Simulation summary

- monoclinic Co1 Hf2 Si2 [C2/m], isolated La solute atom: r2SCAN solution energy of La 0.90 eV, solution energy of La referenced to its chemical potential at saturation 2.08 eV, volume change per La solute atom 14.0 Å³
- orthorhombic gadolinium tungstate [Pbcn]: r2SCAN crystal density 4.73 g/cm3, decomposition energy (negative if stable) 32 meV/atom, atomization energy per atom 6.69 eV atom⁻¹; vs expt.: Gd2W3O12 (C2/c): density 7470 kg/m³, or 7.47 g/cm³
- Ga4Te5S [Pmm2]: the study of doping limits (r2SCAN+rVV10, against HSE06's band edges) n-type doping limit below the conduction band minimum 0.291 eV
- tetragonal Ge1 Pd2(101) surface [I4/mmm]: r2SCAN work function Φ 4.44 eV
- tetragonal Cd1 Hg2 Mg1 Se4 [I-42m], Agᵢ defect: a hydrogen-like model (on r2SCAN+rVV10's band mass) (remark: a hydrogen-like estimate) EC − ED 0.01 eV, trap depth of the deepest defect level, relative to the nearest band edge 0.01 eV
- orthorhombic Hf1 Ir2(100) surface [Cmmm]: r2SCAN work function Φ 4.83 eV
- orthorhombic Mn1 Mo1 Zr1 [Imma]: r2SCAN B0 149 GPa
- orthorhombic Ag2 Ge1 S1 Te2 [Cmc2₁]: HSE06+D3 magnetization M 0.00 μB/atom